Simulation summary

Task: estimate the PBEsol result for AuLaSb2 in No. 129 (remark: doubtful: it includes the strain energy of another functional's geometry).
Answer: formation energy -0.76 eV/atom

Q: What does PET-MAD-S 1.6 (machine-learned potential) give for AsGaInP in No. 160?
A: The formation energy is -0.41 eV/atom.

Task: estimate the PBE result for Si3GeO8 in P3m1.
Answer: formation energy -2.45 eV/atom

Task: estimate the r2SCAN result for Na2InAgH4O4 in I-42m (remark: doubtful: it includes the strain energy of another functional's geometry).
Answer: formation energy -1.01 eV/atom

Q: What does AM05 give for C49 Si2Zr (remark: doubtful: it includes the strain energy of another functional's geometry)?
A: The formation energy is -0.79 eV/atom.
In the lab, it shows a formation enthalpy of -159 kJ/mol (298 K).

Task: estimate the r2SCAN result for Hf3O4S2Te2Zr in No. 1 (remark: doubtful: it includes the strain energy of another functional's geometry).
Answer: formation energy -2.47 eV/atom

Q: What does PBE+D3(BJ) give for Ta2PdS6 in C2/m?
A: The formation energy is -0.95 eV/atom.

Task: estimate the PBE result for Al3N4Y in No. 65.
Answer: formation energy -1.11 eV/atom

Task: estimate the SevenNet-l3i5+D3(BJ) (machine-learned potential) result for an atomically thin sheet of MoSSe in No. 186 (1L).
Answer: formation energy -0.74 eV/atom

Task: estimate the PET-OMAD-S (machine-learned potential) result for NZr in No. 194.
Answer: formation energy -1.60 eV/atom
In the lab, NZr (Fm-3m) shows a formation enthalpy of -87 kcal/mol, or -1.89 eV/atom (298 K).

Q: What does PBEsol give for BiBa3N in P63/mmc?
A: The formation energy is -0.93 eV/atom.

Task: estimate the PBE+D4 result for MgO2Zn in No. 31 (remark: doubtful: it includes the strain energy of another functional's geometry).
Answer: formation energy -2.06 eV/atom

Q: What does AM05 give for GaN10Sc6Y3 in No. 6 (remark: doubtful: it includes the strain energy of another functional's geometry)?
A: The formation energy is -1.86 eV/atom.

Task: estimate the LDA result for NiH in Fm-3m (remark: doubtful: it includes the strain energy of another functional's geometry).
Answer: formation energy -0.23 eV/atom
Experiment gives it a formation enthalpy of -4.4 kJ/mol.

Q: What does PBEsol give for C3Ta2V in No. 15?
A: The formation energy is -0.59 eV/atom.

Task: estimate the PBE result for AlInN8Sc6 in No. 8 (remark: doubtful: it includes the strain energy of another functional's geometry).
Answer: formation energy -1.55 eV/atom